Calculated properties

According to LAK on r2SCAN geometries, an O atom (neighbours Ga at 1.90 Å (which has 4 O), In at 2.08 Å (5 O), In at 2.09 Å (4 O); 3.0 Å from the defect) at an O vacancy (charge +1; the missing O was bonded to 1 In and 2 Ga; nearest metals In at 1.7 Å, Ga at 1.8 Å, Ga at 2.3 Å, Ga at 3.2 Å and Ga at 3.6 Å) in low-density a-InGaZnO4 model with ρ = 4.75 g·cm⁻³ (remark: not checked against measurements; a learned potential made the glass; this form is never the stable one in HSE06) has a contact hyperfine parameter for O-17 of -91.0 MHz, a ¹⁷O hyperfine tensor eigenvalue closest to zero of -82.0 MHz, a ¹⁷O hyperfine tensor eigenvalue of second-largest magnitude of -82.0 MHz and a largest-magnitude ¹⁷O A-tensor principal component of -109 MHz.

According to r²SCAN, an O atom (neighbours Ga at 1.80 Å (which has 4 O), Ga at 1.81 Å (3 O); 3.43 Å from the defect) at an O vacancy holding one H (charge 0; as H on metal; the missing O was bonded to 1 Ga and 3 Zn; nearest metals Zn at 1.7 Å, Zn at 2.0 Å, Ga at 2.2 Å, Zn at 2.7 Å and Ga at 3.3 Å) in amorphous gallium zinc oxide with an atomic Ga:Zn ratio of 1:1 (remark: not checked against measurements; a learned potential made the glass; this form is never the stable one in HSE06) has a contact hyperfine parameter for O-17 of -35.4 MHz, a ¹⁷O hyperfine tensor eigenvalue closest to zero of -15.5 MHz, a ¹⁷O hyperfine tensor eigenvalue of second-largest magnitude of -16.2 MHz and a largest-magnitude ¹⁷O A-tensor principal component of -74.7 MHz.

According to LAK on r2SCAN geometries, an O atom (neighbours Ga at 1.83 Å (which has 4 O), Ga at 1.89 Å (3 O), Ga at 1.91 Å (5 O); 2.71 Å from the defect) at an O vacancy holding one H (charge 0; as H on metal; the missing O was bonded to 3 Ga; nearest metals Ga at 1.7 Å, Ga at 2.0 Å, Ga at 2.1 Å, Ga at 3.4 Å and Ga at 3.6 Å) in amorphous mixed oxide of indium, gallium and zinc in the atomic proportions 1:3:2 (remark: not checked against measurements; a learned potential made the glass; this form is never the stable one in HSE06) has a contact hyperfine parameter for O-17 of -41.2 MHz, a ¹⁷O hyperfine tensor eigenvalue closest to zero of -33.7 MHz, a ¹⁷O hyperfine tensor eigenvalue of second-largest magnitude of -34.0 MHz and a largest-magnitude ¹⁷O A-tensor principal component of -55.8 MHz.

At the LAK on r2SCAN geometries level, an O atom (neighbours Zn at 2.00 Å (which has 4 O), In at 2.19 Å (6 O), In at 2.23 Å (4 O), In at 2.25 Å (6 O); 3.45 Å from the defect) at an O vacancy (charge +1; the missing O was bonded to 1 In, 1 Ga and 1 Zn; nearest metals In at 1.9 Å, Zn at 2.3 Å, Ga at 2.6 Å, In at 3.0 Å and In at 3.2 Å) in amorphous mixed oxide of indium, gallium and zinc in the atomic proportions 2:3:1 (remark: not checked against measurements; a learned potential made the glass; this form is never the stable one in HSE06) shows a contact hyperfine parameter for O-17 of -54.6 MHz, a ¹⁷O hyperfine tensor eigenvalue closest to zero of -46.8 MHz, a ¹⁷O hyperfine tensor eigenvalue of second-largest magnitude of -46.9 MHz and a largest-magnitude ¹⁷O A-tensor principal component of -70.3 MHz.

According to HSE06 on r2SCAN geometries, an O atom (neighbours Ga at 1.87 Å (which has 3 O), Zn at 2.01 Å (4 O), Zn at 2.01 Å (4 O), In at 2.14 Å (6 O); 2.82 Å from the defect) at an O vacancy (charge +1; the missing O was bonded to 2 Ga and 1 Zn; nearest metals Ga at 1.5 Å, Ga at 1.8 Å, Zn at 2.0 Å, In at 3.2 Å and Zn at 3.2 Å) in amorphous mixed oxide of indium, gallium and zinc in the atomic proportions 1:1:2 (remark: not checked against measurements; a learned potential made the glass; the structure isn't a minimum in HSE06; this form is never the stable one in HSE06) has a contact hyperfine parameter for O-17 of -34.4 MHz, a ¹⁷O hyperfine tensor eigenvalue closest to zero of -21.6 MHz, a ¹⁷O hyperfine tensor eigenvalue of second-largest magnitude of -21.9 MHz and a largest-magnitude ¹⁷O A-tensor principal component of -59.8 MHz.

At the HSE06 on r2SCAN geometries level, an O atom (neighbours Ga at 1.89 Å (which has 4 O), Ga at 1.89 Å (4 O), Ga at 1.94 Å (3 O); 3.2 Å from the defect) at an O vacancy holding one H (charge 0; as H on metal; the missing O was bonded to 1 In and 2 Ga; nearest metals Ga at 1.8 Å, Ga at 2.0 Å, In at 2.1 Å, Ga at 3.6 Å and Ga at 3.6 Å) in amorphous indium gallium oxide with an atomic In:Ga ratio of 1:5 (remark: not checked against measurements; a learned potential made the glass; it may ionize in a larger cell; this form is never the stable one in HSE06) shows a contact hyperfine parameter for O-17 of -98.0 MHz, a ¹⁷O hyperfine tensor eigenvalue closest to zero of -90.0 MHz, a ¹⁷O hyperfine tensor eigenvalue of second-largest magnitude of -91.0 MHz and a largest-magnitude ¹⁷O A-tensor principal component of -114 MHz.

According to HSE06 on r2SCAN geometries, an O atom (neighbours Ga at 1.80 Å (which has 3 O), Ga at 1.82 Å (4 O), Zn at 2.08 Å (5 O); 3.03 Å from the defect) at an O vacancy (charge +1; the missing O was bonded to 2 Ga and 1 Zn; nearest metals Ga at 1.9 Å, Ga at 1.9 Å, Zn at 2.6 Å, Ga at 3.1 Å and Ga at 3.3 Å) in amorphous gallium zinc oxide with an atomic Ga:Zn ratio of 5:1 (remark: not checked against measurements; a learned potential made the glass; this form is never the stable one in HSE06) has a contact hyperfine parameter for O-17 of -10.8 MHz, a ¹⁷O hyperfine tensor eigenvalue closest to zero of 1.5 MHz, a ¹⁷O hyperfine tensor eigenvalue of second-largest magnitude of 2.0 MHz and a largest-magnitude ¹⁷O A-tensor principal component of -35.8 MHz.

According to r²SCAN, an O atom (neighbours Ga at 1.90 Å (which has 4 O), Zn at 1.99 Å (4 O), Zn at 2.14 Å (3 O), In at 2.19 Å (5 O); 3.0 Å from the defect) at an O vacancy (charge +1; the missing O was bonded to 2 In and 2 Zn; nearest metals Zn at 2.0 Å, Zn at 2.0 Å, In at 2.5 Å, In at 2.7 Å and Zn at 2.8 Å) in amorphous mixed oxide of indium, gallium and zinc in the atomic proportions 5:1:3 (remark: not checked against measurements; a learned potential made the glass; it may ionize in a larger cell; this form is never the stable one in HSE06) has a contact hyperfine parameter for O-17 of -77.3 MHz, a ¹⁷O hyperfine tensor eigenvalue closest to zero of -70.1 MHz, a ¹⁷O hyperfine tensor eigenvalue of second-largest magnitude of -70.3 MHz and a largest-magnitude ¹⁷O A-tensor principal component of -91.7 MHz.

At the r²SCAN level, an O atom (neighbours In at 2.06 Å (which has 5 O), In at 2.09 Å (5 O), In at 2.13 Å (6 O); 2.43 Å from the defect) at an O vacancy (charge +1; the missing O was bonded to 4 In; nearest metals In at 1.9 Å, In at 2.2 Å, In at 2.3 Å, In at 2.6 Å and In at 3.6 Å) in amorphous In2O3 (remark: not checked against measurements; a learned potential made the glass; it may ionize in a larger cell; this form is never the stable one in HSE06) shows a contact hyperfine parameter for O-17 of -38.0 MHz, a ¹⁷O hyperfine tensor eigenvalue closest to zero of -32.4 MHz, a ¹⁷O hyperfine tensor eigenvalue of second-largest magnitude of -32.4 MHz and a largest-magnitude ¹⁷O A-tensor principal component of -49.1 MHz.

According to LAK on r2SCAN geometries, an O atom (neighbours Ga at 1.88 Å (which has 5 O), Ga at 1.91 Å (3 O), Ga at 2.02 Å (5 O); 2.14 Å from the defect) at an O vacancy (charge +1; the missing O was bonded to 3 Ga; nearest metals Ga at 1.7 Å, Ga at 2.1 Å, Ga at 2.4 Å, Ga at 2.6 Å and Ga at 3.3 Å) in amorphous-phase Ga2O3 (remark: not checked against measurements; a learned potential made the glass; this form is never the stable one in HSE06) has a contact hyperfine parameter for O-17 of -55.3 MHz, a ¹⁷O hyperfine tensor eigenvalue closest to zero of -42.6 MHz, a ¹⁷O hyperfine tensor eigenvalue of second-largest magnitude of -42.7 MHz and a largest-magnitude ¹⁷O A-tensor principal component of -80.7 MHz.

According to r²SCAN, an O atom (neighbours Ga at 1.84 Å (which has 3 O), Ga at 1.88 Å (4 O), Ga at 2.01 Å (5 O); 3.0 Å from the defect) at an O vacancy (charge +1; the missing O was bonded to 3 Ga; nearest metals Ga at 2.0 Å, Ga at 2.1 Å, Ga at 2.4 Å, Ga at 2.8 Å and Ga at 3.3 Å) in amorphous indium gallium oxide with an atomic In:Ga ratio of 1:2 (remark: not checked against measurements; a learned potential made the glass; this form is never the stable one in HSE06) has a contact hyperfine parameter for O-17 of -42.8 MHz, a ¹⁷O hyperfine tensor eigenvalue closest to zero of -34.5 MHz, a ¹⁷O hyperfine tensor eigenvalue of second-largest magnitude of -34.8 MHz and a largest-magnitude ¹⁷O A-tensor principal component of -59.0 MHz.

According to r²SCAN, an O atom (neighbours Ga at 1.85 Å (which has 3 O), Ga at 1.89 Å (4 O), In at 2.24 Å (4 O); 2.6 Å from the defect) at an O vacancy holding one H (charge 0; as H on metal; the missing O was bonded to 2 In, 1 Ga and 1 Zn; nearest metals In at 2.0 Å, In at 2.1 Å, In at 2.5 Å, Zn at 2.6 Å and Ga at 3.2 Å) in amorphous mixed oxide of indium, gallium and zinc in the atomic proportions 3:1:1 (remark: not checked against measurements; a learned potential made the glass; this form is never the stable one in HSE06) has a contact hyperfine parameter for O-17 of -50.8 MHz, a ¹⁷O hyperfine tensor eigenvalue closest to zero of -41.7 MHz, a ¹⁷O hyperfine tensor eigenvalue of second-largest magnitude of -42.4 MHz and a largest-magnitude ¹⁷O A-tensor principal component of -68.2 MHz.

According to LAK on r2SCAN geometries, an O atom (neighbours Ga at 1.85 Å (which has 4 O), Zn at 2.17 Å (5 O), In at 2.18 Å (5 O); H at 2.24 Å; 2.24 Å from the defect) at interstitial H (charge 0; as H on metal; nearest metals Zn at 1.8 Å, In at 2.4 Å, Ga at 2.7 Å, In at 3.0 Å and Ga at 3.1 Å) in amorphous mixed oxide of indium, gallium and zinc in the atomic proportions 10:1:1 (remark: a learned potential made the glass; this form is never the stable one in HSE06) has a contact hyperfine parameter for O-17 of -55.0 MHz, a ¹⁷O hyperfine tensor eigenvalue closest to zero of -25.0 MHz, a ¹⁷O hyperfine tensor eigenvalue of second-largest magnitude of -25.0 MHz and a largest-magnitude ¹⁷O A-tensor principal component of -114 MHz.

At the LAK on r2SCAN geometries level, an O atom (neighbours Ga at 1.89 Å (which has 3 O), Ga at 1.92 Å (4 O), Ga at 1.92 Å (4 O); 2.55 Å from the defect) at an O vacancy (charge +1; the missing O was bonded to 2 Ga and 1 Zn; nearest metals Ga at 1.4 Å, Ga at 1.8 Å, Zn at 2.6 Å, Ga at 3.5 Å and Zn at 3.6 Å) in amorphous gallium zinc oxide with an atomic Ga:Zn ratio of 2:1 (remark: not checked against measurements; a learned potential made the glass; this form is never the stable one in HSE06) shows a contact hyperfine parameter for O-17 of -51.5 MHz, a ¹⁷O hyperfine tensor eigenvalue closest to zero of -39.5 MHz, a ¹⁷O hyperfine tensor eigenvalue of second-largest magnitude of -39.7 MHz and a largest-magnitude ¹⁷O A-tensor principal component of -75.5 MHz.

According to r²SCAN, an O atom (neighbours Ga at 1.87 Å (which has 4 O), Ga at 1.93 Å (3 O), Zn at 1.96 Å (4 O), In at 2.64 Å (5 O); 2.91 Å from the defect) at an O vacancy (charge +1; the missing O was bonded to 1 In and 2 Ga; nearest metals Ga at 1.8 Å, Ga at 2.3 Å, In at 3.3 Å, In at 3.3 Å and Ga at 3.5 Å) in amorphous mixed oxide of indium, gallium and zinc in the atomic proportions 1:2:1 (remark: not checked against measurements; a learned potential made the glass; this form is never the stable one in HSE06) has a contact hyperfine parameter for O-17 of -78.0 MHz, a ¹⁷O hyperfine tensor eigenvalue closest to zero of -68.0 MHz, a ¹⁷O hyperfine tensor eigenvalue of second-largest magnitude of -68.0 MHz and a largest-magnitude ¹⁷O A-tensor principal component of -99.0 MHz.

According to HSE06 on r2SCAN geometries, an O atom (neighbours Zn at 1.91 Å (which has 3 O), Zn at 1.99 Å (4 O), Zn at 2.14 Å (5 O), In at 2.24 Å (4 O); 3.3 Å from the defect) at an O vacancy holding one H (charge 0; as H on metal; the missing O was bonded to 1 In and 2 Zn; nearest metals Zn at 1.8 Å, Zn at 2.0 Å, In at 2.1 Å, In at 3.2 Å and Zn at 3.3 Å) in amorphous indium zinc oxide with an atomic In:Zn ratio of 1:2 (remark: not checked against measurements; a learned potential made the glass; it may ionize in a larger cell; this form is never the stable one in HSE06) has a contact hyperfine parameter for O-17 of -105 MHz, a ¹⁷O hyperfine tensor eigenvalue closest to zero of -97.0 MHz, a ¹⁷O hyperfine tensor eigenvalue of second-largest magnitude of -98.0 MHz and a largest-magnitude ¹⁷O A-tensor principal component of -122 MHz.

According to HSE06 on r2SCAN geometries, an O atom (neighbours Zn at 2.07 Å (which has 4 O), In at 2.10 Å (5 O), Zn at 2.11 Å (5 O), In at 2.12 Å (4 O); 2.76 Å from the defect) at an O vacancy (charge +1; the missing O was bonded to 3 In and 1 Zn; nearest metals In at 2.3 Å, Zn at 2.5 Å, In at 2.5 Å, In at 2.6 Å and In at 3.0 Å) in amorphous In-Ga-Zn oxide (In:Ga:Zn = 1:3:6) (remark: not checked against measurements; a learned potential made the glass; it may ionize in a larger cell; this form is never the stable one in HSE06) has a contact hyperfine parameter for O-17 of -87.0 MHz, a ¹⁷O hyperfine tensor eigenvalue closest to zero of -74.0 MHz, a ¹⁷O hyperfine tensor eigenvalue of second-largest magnitude of -74.0 MHz and a largest-magnitude ¹⁷O A-tensor principal component of -113 MHz.

At the r²SCAN level, an O atom (neighbours Ga at 1.88 Å (which has 3 O), Zn at 2.03 Å (4 O), Zn at 2.04 Å (4 O), Zn at 2.10 Å (4 O); 3.47 Å from the defect) at an O vacancy holding one H (charge 0; as H on metal; the missing O was bonded to 1 Ga and 3 Zn; nearest metals Ga at 1.7 Å, Zn at 2.0 Å, Zn at 2.0 Å, Zn at 2.2 Å and Zn at 3.1 Å) in amorphous gallium zinc oxide with an atomic Ga:Zn ratio of 1:5 (remark: not checked against measurements; a learned potential made the glass; this form is never the stable one in HSE06) shows a contact hyperfine parameter for O-17 of -48.0 MHz, a ¹⁷O hyperfine tensor eigenvalue closest to zero of -36.2 MHz, a ¹⁷O hyperfine tensor eigenvalue of second-largest magnitude of -36.3 MHz and a largest-magnitude ¹⁷O A-tensor principal component of -71.4 MHz.

According to LAK on r2SCAN geometries, an O atom (neighbours In at 2.09 Å (which has 5 O), In at 2.12 Å (5 O), In at 2.14 Å (6 O); 2.78 Å from the defect) at an O vacancy holding two H (charge +1; as H2; the missing O was bonded to 3 Ga; nearest metals Ga at 1.8 Å, Ga at 2.2 Å, Ga at 2.3 Å, Ga at 3.3 Å and In at 3.4 Å) in amorphous In-Ga oxide (In:Ga = 1:1) (remark: not checked against measurements; a learned potential made the glass; it may ionize in a larger cell; this form is never the stable one in HSE06) has a contact hyperfine parameter for O-17 of -54.1 MHz, a ¹⁷O hyperfine tensor eigenvalue closest to zero of -48.5 MHz, a ¹⁷O hyperfine tensor eigenvalue of second-largest magnitude of -48.8 MHz and a largest-magnitude ¹⁷O A-tensor principal component of -64.9 MHz.

According to HSE06 on r2SCAN geometries, an O atom (neighbours Zn at 1.93 Å (which has 4 O), In at 2.08 Å (5 O), In at 2.30 Å (6 O); 2.66 Å from the defect) at an O vacancy (charge +1; the missing O was bonded to 3 In; nearest metals In at 2.0 Å, In at 2.0 Å, In at 2.3 Å, Zn at 3.4 Å and Zn at 3.5 Å) in amorphous indium zinc oxide with an atomic In:Zn ratio of 5:1 (remark: not checked against measurements; a learned potential made the glass; it may ionize in a larger cell; this form is never the stable one in HSE06) has a contact hyperfine parameter for O-17 of -53.6 MHz, a ¹⁷O hyperfine tensor eigenvalue closest to zero of -42.1 MHz, a ¹⁷O hyperfine tensor eigenvalue of second-largest magnitude of -43.2 MHz and a largest-magnitude ¹⁷O A-tensor principal component of -75.5 MHz.